DFT results

wurtzite-type AlN with zinc substituted on 16.7% and hafnium on 16.7% of the cation sites, (0001) film, +2% biaxial strain, one Al32Zn8Hf8N48 SQS, single-domain / DFT-LDA (remark: the same calculation in r2SCAN+rVV10 missed its lab check) / piezoelectric strain coefficient d33,f of a clamped thin film, normal to the film plane: 14.46 pm/V
methyl-terminated OSG (SiCOH) with Me/Si ≈ 0.33 (Si30C10O55H30 cell), reaction Si-CH3 + HCl → Si-Cl + CH4 of one molecule with one Si-CH3 bond, a single typical 1.83 Å bond between the attacked Si (bound to 3 O, 1 C) and the leaving C (bound to 3 H, 1 Si, angles to the bond 109°, 111°, 112°) / rev-vdW-DF2 on r2SCAN+rVV10 geometries (remark: barely checked against measurements; the glass is a bond-switching model; probably about 0.2 eV too low, to judge by coupled cluster on molecules) / transition-state energy relative to the gas-phase molecule and pristine glass: 1.73 eV / energy barrier relative to the most stable pre-reaction complex at the bond: 1.90 eV